formula, space group, case, method, result
Zr3Ag, Pm-3m, -1.5% biaxial strain in the (001) plane, AM05, lowest optical phonon at the zone centre (negative if imaginary) 116.3 cm⁻¹
PbCdS2, P3m1, -, HSE03, theoretical band gap 1.72 eV
Nb, Im-3m, -, r2SCAN, density of states within about 0.2 eV of the Fermi level 1.437 states/eV per atom; mean Fermi velocity 5.870 10⁵ m/s
Cd4Zn2S3Se3, P3m1, -, LDA, mean electron effective mass 0.06 m_e